1. α-cristobalite SiO₂(101) slab bearing 4.9 single silanols (≡Si-OH) per square nanometer of surface, band of the bend of OH bonded to Si (mixed with the Si-O stretch of OH bonded to Si; motion of the slab's own bonds; one mode per cell) at the reacting site after the step Hf-O-H* + SiMe3(NMe2) → Hf-O-SiMe3* + HNMe2 (earlier: HfCl4 binds at O-H and loses Cl as HCl, then H2O replaces the grafted group's Cl with OH, releasing HCl (three times)), 1.6 nm² cell: r2SCAN+rVV10 (remark: the product may have lower forms) share of the assigned vibration in the band 53 %